First-principles data

* free-standing (011) slab of polar orthorhombic (Pca21) HfO2 with 8 cation layers, polarization axis c, -3% applied biaxial strain, adsorbate-free: r²SCAN+rVV10 (remark: the same calculation in HSE06 missed its lab check; it may have no barrier to the lower form; only metastable; the k-mesh can miss a band edge) ionisation energy (from the bulk band edge, polarization's positive face) 6.60 eV, ionisation energy (from the bulk band edge, polarization's negative face) 8.13 eV
* β-silicon nitride, N interstitial, charge +2, spin 1/2, about Cs symmetry, nucleus: N with 3 Si at 1.67 to 1.74 Å, 2.57 Å from the atom with the most spin: PBEsol on HSE06 geometries isotropic ¹⁴N hyperfine coupling a 9.38 MHz, axial ¹⁴N hyperfine coupling b (A∥ = a + 2b) 4.57 MHz, quadrupole coupling eQVzz/h of ¹⁴N -1.46 MHz, net spin on the atom (in its Voronoi cell) 0.085 electrons
* otherwise H-covered Si(110), band of the Si-H stretch of SiH bonded to three Si (one mode per cell) at the reacting site before the step SiH3CH3(g) → SiH2CH3* + H* (at two bonded surface atoms (bare Si and bare Si)), 1.3 nm² cell: DFT-PBEsol (remark: not checked against measurements; rough, from few k-points) infrared intensity (per cell, summed over both in-plane directions) 54 km/mol
* indium zinc oxide (amorphous, 5 In per 1 Zn), O atom (bonded to 2 In and 1 Zn at 1.93 to 2.09 Å), pristine structure from quench run 2: HSE06 on r²SCAN geometries (remark: such values missed their lab check; a learned potential made the glass) quadrupole coupling C_Q of ¹⁷O 5.13 MHz